Computed values

With r²SCAN, we obtain for Si at the Σ5 (310)[001] symmetric tilt grain boundary in fcc Al (substituting for Al on the boundary plane, one solute atom per 1.01 nm²) (remark: this method missed its lab check) a dopant or impurity segregation energy, bulk Al substitutional site as zero (negative if trapped) of -0.27 eV.